DFT results

With PBEsol, we obtain for a GaNiV(1 1 0) slab (space group No. 107) (3.8 Å slab) a surface formation energy of 1.99 J m⁻².
With r²SCAN, we obtain for a double perovskite NbHoBa2O6(1 1 0) slab (5.9 Å slab) a surface formation energy of 1.31 J m⁻².
Calculations on an ordered Mg0.25Cd0.5Hg0.25Te(11-20) slab (space group No. 156) (6.9 Å slab) with r²SCAN yield a surface formation energy of 0.25 J m⁻².
With r²SCAN, we obtain for a Ga2Mo2Ti(1 0 0) slab (space group No. 127) (6.7 Å slab) a surface formation energy of 2.74 J m⁻².
Calculations on a Nb2S(1 0 0) slab (space group No. 12) (13.6 Å slab) with PET-OMat-S (machine-learned potential) yield a surface formation energy of 0.95 J m⁻².
With PBEsol, we obtain for a Ga2Ca3Ge2(1 0 0) slab (space group No. 71) (10.1 Å slab) a surface formation energy of 1.11 J m⁻².
Calculations on a W6Ti(11-20) slab (space group No. 148) (11.8 Å slab) with optB88-vdW (remark: doubtful: it includes the strain energy of another functional's geometry) yield a surface formation energy of 3.64 J m⁻².
With PET-MAD-S 1.6 (machine-learned potential), we obtain for an In6Cu7(10-11) slab (space group No. 166) (4.4 Å slab) a surface formation energy of 0.84 J m⁻².
Calculations on the (100) surface of Cd4AsSe2I (space group I-42m) (12.4 Å film) with r²SCAN yield a surface formation energy of 0.40 J m⁻².
Calculations on the (110) surface of TiRuRhIn (space group F-43m) (6.6 Å film) with SevenNet-0 (machine-learned potential) yield a surface formation energy of 1.40 J m⁻².
Calculations on a Cu6Pd5Fe(0 0 1) slab (space group No. 71) (11.5 Å slab) with PBEsol yield a surface formation energy of 1.74 J m⁻².
With r²SCAN, we obtain for the (010) surface of Sc3Zn4Al2 (space group C2/m) (8.6 Å film) a surface formation energy of 1.60 J m⁻².